First-principles data

RPBE//rev-vdW-DF2 gives the reaction Co(iPr-dad)2* → Co(iPr-dad)* + iPr-dad* on Co/Si-terminated CoSi(100) precovered with 15.4 Si per nm² (1.56 nm² cell, iPr-dad: 1,4-diisopropyl-1,4-diazabutadiene) (remark: the barrier may be far too high, as the path may not begin at the reactant's lowest pose; the surface itself rearranges; the layer is metastable; only an estimate, as no saddle converged) an energy of the transition state relative to the gas-phase reactant of 1.18 eV.
HISS predicts that H interstitial in amorphous Sn-Zn-O (Sn:Zn = 1:2) (sample #6 (154 atoms), Fermi level at the CBM, relative to ½H$_2$) (remark: a learned potential made the glass; the activation energy is too high, to judge by measurements on In-Ga-Zn oxides) has a lowest formation energy plus long-range migration barrier (charge +1) of 0.72 eV.
rev-vdW-DF2//r2SCAN+rVV10 predicts that the etch reaction CuCl(s) + 2 PEt3(g) → CuCl(PEt3)2(g) of bulk CuCl (F-43m) (remark: only r2SCAN+rVV10 has a lab check's verdict) has an overall reaction energy per atom removed of -1.07 eV.
HISS predicts that Pt on Al's site in alpha-Al2O3 (R-3c) (net spin 1 μB at charge -4 and 0 μB at charge -5) (remark: it has rearranged away from the named sites; one charge is never the lowest (negative U); the same atoms are lower as another defect; an unsure charge correction; this method missed its lab check) has a transition level above valence band (-4/-5) of 7.39 eV and a transition level below conduction band (-4/-5) of 2.05 eV.
r2SCAN+rVV10 predicts that Sc-doped wurtzite ZnO with Sc on 12.5% of cation sites and charge-compensating vacancies on 6.25% of cation sites (σ = 0, single SQS configuration, Zn$_{39}$Sc$_6$O$_{48}$) (remark: not checked against measurements) has a static permittivity perpendicular to c (at fixed strain) of 8.63 and a static permittivity along c (at fixed strain) of 11.33.
RPBE on r2SCAN+rVV10 geometries predicts that one Nb atom on suspended single-layer 1H-MoSe$_2$ with a vacancy cluster of one Mo plus three nearest-neighbour Se atoms, cut from the top face (remark: not checked against measurements; leaving the opening costs more) has a barrier to pass through the sheet from where it lands (from above) of 0.01 eV and a barrier to pass through the sheet from where it lands (from below) of 0.29 eV.
HSE06 hybrid DFT predicts that a Ga-on-Si substitution neighboring a vanadium-on-Si substitution in 4H-SiC (4H polytype, charge -1, spin 1/2, on the hexagonal site of Si and the quasi-cubic site of Si, about Cs symmetry, nucleus: Si with 4 C at 1.86 to 1.89 Å, 3.1 Å from the atom with the most spin, mean of 4 alike) has a net spin on the atom (in its Voronoi cell) of 0.007 electrons, a net s spin on the atom (in its PAW sphere) of 0.003 electrons and a net p spin on the atom (in its PAW sphere) of 0.004 electrons.
rev-vdW-DF2 predicts that SiH$_3$CH$_3$(a) → SiH$_2$CH$_3$(a) + H(a) on Si-terminated Mo$_3$Si(110) predosed to a coverage of 5.9 I atoms/nm² (surface cell area 1.35 nm²) (remark: the layer rearranges into a higher form than its reference, and a lower one may exist; getting through the layer probably has a higher barrier) has a Si-H distance in the transition state (breaking bond) of 2.11 Å, a magnitude of the transition state's imaginary frequency (rigid slab) of 357 cm-1, a net Bader charge on the adsorbate in the transition state of -0.58 e and a zero-point correction to the forward barrier of -0.08 eV.